Simulation summary

| crystal | space group | case | method | result |
|---|---|---|---|---|
| GeHf2KTe2 | No. 194 | - | r2SCAN+rVV10 | bulk modulus B_0 58 GPa |
| NbSn6Y6Zr3 | No. 149 | (0001) facet | DFT-r2SCAN | surface formation energy 1.3 J/m² |